First-principles data

C7H5Br2NO2 [P-1], +2% uniaxial strain along [010] | r²SCAN+D3(BJ) | maximum first-shell bond length around bromine: 1.898 Å | mean transverse normal strain: -0.501 %
AuSe2Br6 [P-1], at 2 GPa | r²SCAN+D3(BJ) (remark: doubtful) | maximum first-shell bond length around bromine: 2.561 Å
triclinic C26H8Br2F14N2O4 [P-1], at 0.5 GPa | HSE06+D3 | maximum first-shell bond length around bromine: 1.881 Å | relative change in volume ΔV/V0: -3.514 %
orthorhombic CBr4N2S3 [Pna21], at 2 GPa | r²SCAN+D3(BJ) | maximum first-shell bond length around bromine: 2.662 Å | relative change in volume ΔV/V0: -10.40 %